First-principles data

Formula & Symmetry & Theory & R at λ = 450 nm [%] & R at λ = 550 nm [%] & R at λ = 633 nm [%] & R at λ = 650 nm [%] \\
\hline
tetragonal Cs$_{2}$AgCuBr$_{4}$Cl$_{2}$ & I4/mmm & r2SCAN+U+rVV10 & 6 & 20 & 15 & 14 \\